When an In atom (with a share of the trapped electrons; neighbours O at 2.13, 2.19, 2.21 and 2.29 Å; nearest metal In at 2.81 Å; 1.84 Å from the defect) at an O vacancy (charge 0; the missing O was bonded to 2 In and 1 Ga; nearest metals In at 1.7 Å, In at 1.8 Å, Ga at 2.2 Å, Ga at 2.9 Å and In at 3.4 Å) in amorphous InGaZnO4 with a low mass density of 5.24 g cm⁻³ is calculated with r²SCAN ΔSCF (remark: not checked against measurements; a learned potential made the glass), the In 3d core-level shift (CLS) from the mean In binding energy in the pristine film is -0.54 eV.